Calculated properties

Task: estimate the HSE06 result for tetragonal Zr5GeTa2C2 in I4/mmm, No. 139 (remark: doubtful: the cell and its end members may not have kept one structure).
Answer: ΔH_mix relative to Zr3TaC (Pm-3m) and Ge3TaC (Pm-3m) -72.49 meV atom⁻¹